Computed values

Compound  System  Theory  Remark  on-site force constant along the stiffest axis (all other atoms fixed) [eV/Å²]  on-site force constant along the intermediate principal axis (all other atoms fixed) [eV/Å²]  Self-force constant along the softest principal axis with the rest of the lattice frozen [eV/Å²]
wurtzite aluminum nitride  point defect Al$_{i}$, charge -1, C1 symmetry, atom: the defect's Al, with 2 N and 5 Al as neighbours  DFT-r2SCAN  the structure may be metastable in r2SCAN; the structure changed as it relaxed  34.3  10.5  8.53